formula & symmetry & case & theory & remark & theoretical max. energy gap near EF [eV] & net magnetic moment of the simulation cell (spin only) [μB] & maximum local spin moment [μB] \\
\hline
Cd8S5SeTe2 & Pmm2 & substitutional arsenic on the tellurium site, 1 of 4 replaced & HISS & doubtful & 0.693 & 1 & 0.400 \\